Calculated properties

| compound | space group | system | method | remark | result |
|---|---|---|---|---|---|
| (001) Ru2ThB2 surface | Fddd | 10.0 Å thick | r²SCAN+SOC | - | DOS within ~0.2 eV of EF 0.336 states/eV per atom |
| TaSe2 | - | free-standing 2D crystal | PBE | doubtful | DOS within ~0.4 eV of EF 0.638 states/eV per atom |